r2SCAN meta-GGA gives CaNiSb (I41md) a CIE L* of 74, an a* of 2, a b* value of 14 and a C* (CIELAB color) of 14.